When an O atom (bonded to 2 Ga and 1 Zn at 1.83 to 1.92 Å) in amorphous gallium zinc oxide with an atomic Ga:Zn ratio of 2:1 (defect-free, melt-quenched sample 4) is calculated with r2SCAN meta-GGA (remark: such values missed their lab check; a learned potential made the glass), the ¹⁷O C_Q is 3.07 MHz and the asymmetry parameter η of the electric field gradient tensor is 0.22.
We ran HSE06 on r²SCAN geometries on an O atom (bonded to 2 In and 1 Ga at 1.91 to 2.09 Å) in a-InGaZnO (In:Ga:Zn = 3:2:1) (defect-free, melt-quenched sample 6) (remark: such values missed their lab check; a learned potential made the glass) and found that its ¹⁷O C_Q is 5.98 MHz.